Simulation summary

crystal & symmetry & case & functional & remark & result \\
\hline
HgGaTe2I & No. 8 & - & HSE06 & - & calculated Eg^dir 1.70 eV; calculated Eg^SOC 1.47 eV \\
titanium manganese silicide (TiMnSi) & No. 189 & - & r²SCAN & - & maximum local magnetic moment 3.07 Bohr magnetons; magnetization 0.67 T; absolute spin polarisation at the Fermi level 29 %; lowest energy among non-FM spin configurations, referenced to FM 80 meV per magnetic atom \\
lanthanum titanium osmium oxide (La5Ti4OsO18) & No. 146 & - & r²SCAN+U & - & maximum local magnetic moment 1.24 Bohr magnetons; magnetization 0.00 T; lowest energy among non-FM spin configurations, referenced to FM -58.4 meV per magnetic atom \\
HgBeTe2 & I-42d & (102) surface & r²SCAN+rVV10 & - & ionization potential (IP) 5.36 eV \\
yttrium cobalt titanium oxide (Y4Co3TiO14) & No. 166 & - & r²SCAN+U & - & enthalpy of formation -2.65 eV per atom \\
Ni2O(AsO4) & C2/c & - & a test of r²SCAN+U's magnetic order (no splitting calculated) & not an altermagnet & mean altermagnetic spin-splitting energy calculated with the HSE06 hybrid functional 0.000 eV \\
iridium tantalum niobium oxide (IrTaNbO7) & No. 33 & - & r²SCAN+rVV10 & - & atomic volume 11.5 Å³/atom \\
calcium copper telluride (Ca2Cu2Te3) & No. 12 & - & r²SCAN & - & enthalpy of formation -1.10 eV per atom \\
cadmium cobalt oxide (Cd2CoO4) & No. 70 & - & r²SCAN & - & maximum local magnetic moment 2.93 Bohr magnetons; magnetization 0.00 T; lowest energy among non-FM spin configurations, referenced to FM -61 meV per magnetic atom \\
titanium nickel nitride (Ti5NiN) & No. 12 & - & r²SCAN & the magnetic order is undecided & maximum local magnetic moment 0.41 Bohr magnetons; magnetization 0.04 T; absolute spin polarisation at the Fermi level 3 % \\
Ge2ClF3 & P212121 & - & r²SCAN & - & enthalpy of formation -1.85 eV per atom \\
L21 Fe2TiSn & - & - & r²SCAN & - & density 8.01 g/cm³; signed distance to the hull of all other phases (positive above) 69 meV atom⁻¹; cohesive energy Ec 4.43 eV per atom; electronic DOS g(EF) 0.55 per eV per atom \\
Cd4Nb2O9 & P-3c1 & - & r²SCAN & - & shear elastic modulus 43 GPa; E-modulus 117 GPa \\
CaPtO3 & Cmcm & - & r²SCAN+rVV10 & - & shear elastic modulus 83 GPa; E-modulus 215 GPa \\
TiVN2 & R-3m & - & r²SCAN & - & bulk modulus B 270 GPa \\
lanthanum chromium oxide (La4Cr4O11) & No. 6 & - & r²SCAN+U & - & atomic volume 12.4 Å³/atom \\
YMnNi2As2 & P-3m1 & - & r²SCAN & - & signed distance to the hull of all other phases (positive above) 44 meV atom⁻¹; electronic DOS g(EF) 0.47 per eV per atom \\
intermetallic ZrOs3 & No. 221 & - & r²SCAN & - & enthalpy of formation -0.02 eV per atom \\
CuTiO3 & P1 & - & r²SCAN+U & - & atomic volume 10.2 Å³/atom \\
Cu2MgSiTe4 & No. 5 & - & r²SCAN+rVV10 & - & atomic volume 27.4 Å³/atom \\
NiPd2Hg & P4/mmm & - & r²SCAN & - & maximum local magnetic moment 1.01 Bohr magnetons; magnetization 0.00 T; absolute spin polarisation at the Fermi level 0.00 %; lowest energy among non-FM spin configurations, referenced to FM -5 meV per magnetic atom \\
platinum indium selenide (PtIn2Se5) & No. 166 & - & r²SCAN+rVV10 & - & atomic volume 23.4 Å³/atom \\
Rb2K4CdP2Te & No. 166 & - & HSE06 & - & calculated Eg^dir 1.70 eV; calculated Eg^SOC 1.63 eV \\
indium tin antimonide (InSn3Sb) & No. 74 & (103) surface plane & r²SCAN+rVV10 & - & specific surface energy 0.62 J m-2 \\
ordered NiHf0.5Zr0.5S3 & No. 156 & - & r²SCAN+rVV10 & - & density 4.97 g/cm³; signed distance to the hull of all other phases (positive above) 77 meV atom⁻¹; cohesive energy Ec 5.30 eV per atom; electronic DOS g(EF) 0.29 per eV per atom \\
strontium lanthanum aluminum oxide (SrLaAlO4) & No. 107 & - & r²SCAN & - & net magnetic moment μ 0.00 Bohr magnetons per atom \\
titanium vanadium oxide (TiV2O4) & No. 164 & - & r²SCAN+U & - & atomic volume 11.8 Å³/atom \\
Ni3BiN & I-4m2 & - & r²SCAN+rVV10 & the magnetic order is undecided & net magnetic moment μ 0.09 Bohr magnetons per atom \\
iron rhodium silicide (FeRhSi) & No. 62 & - & r²SCAN & the magnetic order is undecided & net magnetic moment μ 0.00 Bohr magnetons per atom \\
hafnium tin molybdenum telluride (HfSnMoTe6) & No. 1 & - & r²SCAN+rVV10 & - & atomic volume 30.1 Å³/atom \\
CaRu2 & Fd-3m & - & r²SCAN & - & maximum local magnetic moment 0.98 Bohr magnetons; magnetization 0.41 T; absolute spin polarisation at the Fermi level 8 %; lowest energy among non-FM spin configurations, referenced to FM 49.8 meV per magnetic atom \\
FeSi2O6 & No. 5 & - & r²SCAN+U & - & shear elastic modulus 23 GPa; E-modulus 55 GPa \\